Calculated properties

Within r²SCAN+rVV10//rev-vdW-DF2, the reaction Cu(P(CH3)3)(Cp)* → Cu(P(CH3)3)* + (Cp)* on Al-terminated θ-CuAl2(001) precovered with 6.6 CH3 per nm² (simulation cell of 1.83 nm² in the surface plane) (remark: the same calculation in rev-vdW-DF2 missed its lab check on clean surfaces' barriers; the surface itself rearranges; the saddle has no imaginary mode on a rigid slab; the layer rearranges into a higher form than its reference, and a lower one may exist) is found to have an activation energy (E$_a$) relative to the adsorbed reactant state of 0.12 eV.
Within r²SCAN+rVV10//rev-vdW-DF2, the reaction IrCp(CO)2* → Ir(CO)2* + (Cp)* on Ir(111) precovered with 7.4 O per nm² (1.61 nm² cell) (remark: the same calculation in rev-vdW-DF2 missed its lab check on clean surfaces' barriers; the barrier may be far too high, as the path may not begin at the reactant's lowest pose; DFT didn't follow the whole path) is found to have an activation energy (E$_a$) relative to the adsorbed reactant state of 1.05 eV and a transition-state energy referenced to the vapor-phase reactant of -1.83 eV.
Within r²SCAN+rVV10//rev-vdW-DF2, the reaction Mo(N(CH3)2)4* → Mo(N(CH3)2)3* + N(CH3)2* on Mo(110) precovered with 14.3 Zn per nm² (1.75 nm² cell) (remark: the same calculation in rev-vdW-DF2 missed its lab check on clean surfaces' barriers; DFT didn't follow the whole path) is found to have an activation energy (E$_a$) relative to the adsorbed reactant state of 0.32 eV and a transition-state energy referenced to the vapor-phase reactant of -0.79 eV.
the reaction Ru(tmm)(CO)$_3$* → Ru(CO)$_3$* + tmm* on Ru(10$\bar{1}$5) precovered with 11.8 H per nm² (1.69 nm² cell, tmm: trimethylenemethane) was studied in r²SCAN+rVV10//rev-vdW-DF2 (remark: the same calculation in rev-vdW-DF2 missed its lab check on clean surfaces' barriers; a ligand is bound by another atom than usual), where its activation energy (E$_a$) relative to the adsorbed reactant state equals 0.86 eV.
the reaction Ni(iPr-amd)2* → Ni(iPr-amd)* + iPr-amd* on Al/Ni-terminated NiAl(110) precovered with 2.4 CH3 per nm² (1.64 nm² cell, iPr-amd: N,N'-diisopropylacetamidinate) was studied in RPBE//rev-vdW-DF2 (remark: only an estimate, as no saddle converged; the reactant is unbound in this method, so this means little), where its activation energy (E$_a$) relative to the adsorbed reactant state equals 0.76 eV.
Within optB88-vdW//rev-vdW-DF2, O$_2$* → 2 O* on hfac-precovered Rh(211) (1.7 hfac nm⁻²) (1.78 nm² cell, hfac: hexafluoroacetylacetonate) (remark: the same calculation in rev-vdW-DF2 missed its lab check on clean surfaces' barriers; the layer has a lower arrangement that the search missed; the search may have missed a lower arrangement of the layer) is found to have an activation energy (E$_a$) relative to the adsorbed reactant state of 0.20 eV and an activation energy of the reverse reaction from the separately adsorbed products of 2.80 eV.
Within optB88-vdW//rev-vdW-DF2, the dissociation of CoH(PF$_3$)$_4$* into Co(PF$_3$)$_4$* and H* on the Si-terminated CoSi$_2$(111) surface precovered with 6.1 Si atoms/nm² (simulation cell of 1.49 nm² in the surface plane) (remark: the same calculation in rev-vdW-DF2 missed its lab check on clean surfaces' barriers; the barrier may be too low, as DFT didn't follow the whole path) is found to have an activation energy (E$_a$) relative to the adsorbed reactant state of 0.39 eV and a transition-state energy referenced to the vapor-phase reactant of -0.52 eV.